DFT results

Br on Si(111) at −3% strain | LDA (remark: counted from the hydrogen-terminated face) | surface stress change Δτ -0.658 N/m